Task: estimate the rev-vdW-DF2 result for Si2H6/N(CH3)2-covered tetragonal WSi2(112) (Si-terminated, 4.0 N(CH3)2/nm²) (1.24 nm² surface supercell).
Answer: longest silicon-hydrogen bond length in the adsorbate 1.50 Å and d_Si–Si of the adsorbed species 2.35 Å